transition-state theory on HSE06-D3(BJ)//r²SCAN+rVV10 run on H-covered Si(110), reaction BCl3(g) + H* → BCl2* + HCl(g) (exchange with a surface group; the two bonds swap partners) at a surface Si atom, 1.25 nm² cell (remark: not checked against measurements) finished: log10 of the rate of crossing the barrier in s⁻¹ (from the gas at 1 Torr, per free site, 400 °C) = -9.7, log10 of the rate of crossing the barrier in s⁻¹ (from the gas at 1 Torr, per free site, 600 °C) = -6.9, log10 of the rate of crossing the barrier in s⁻¹ (from the gas at 1 Torr, per free site, 800 °C) = -5.1, log10 of the rate of crossing the barrier in s⁻¹ (from the gas at 1 Torr, per free site, 1000 °C) = -3.8, log10 of the rate constant of crossing the barrier in s⁻¹ (from the adsorbed state, 400 °C) = -1.6, log10 of the rate constant of crossing the barrier in s⁻¹ (from the adsorbed state, 600 °C) = 1.6
transition-state theory on r²SCAN+rVV10 run on SiO2(101) surface in the α-cristobalite phase with a silanol number of 4.9 OH/nm² (single silanols), etch step (*O)Si(OH)3 + HF(g) → *OH + SiF(OH)3(g) (HF breaking the last Si-O back bond; once the site has reacted with 2 H2O), in-plane cell area of 1.63 nm² (remark: this method missed its lab check on barriers) finished: log10 of the rate of crossing the barrier in s⁻¹ (from the gas at 1 Torr, per free site, 250 °C) = -4.9, log10 of the rate of crossing the barrier in s⁻¹ (from the gas at 1 Torr, per free site, 600 °C) = -2.2, log10 of the rate constant of crossing the barrier in s⁻¹ (from the adsorbed state, 25 °C) = -10.9, log10 of the rate constant of crossing the barrier in s⁻¹ (from the adsorbed state, 250 °C) = -1.0, log10 of the rate constant of crossing the barrier in s⁻¹ (from the adsorbed state, 600 °C) = 4.3
transition-state theory on r²SCAN+rVV10 run on otherwise H-covered Si(001)-2×1, reaction Si2H6(g) → Si2H5* + H* (dissociative adsorption) at the two atoms of one dimer (bare Ge and bare Ge), 2.36 nm² cell (remark: this method missed its lab check on barriers) finished: log10 of the rate of crossing the barrier in s⁻¹ (from the gas at 1 Torr, per free site, 400 °C) = 1.5, log10 of the rate of crossing the barrier in s⁻¹ (from the gas at 1 Torr, per free site, 600 °C) = 1.6, log10 of the rate of crossing the barrier in s⁻¹ (from the gas at 1 Torr, per free site, 800 °C) = 1.8, log10 of the rate of crossing the barrier in s⁻¹ (from the gas at 1 Torr, per free site, 1000 °C) = 1.9, log10 of the rate constant of crossing the barrier in s⁻¹ (from the adsorbed state, 400 °C) = 9.2, log10 of the rate constant of crossing the barrier in s⁻¹ (from the adsorbed state, 600 °C) = 9.9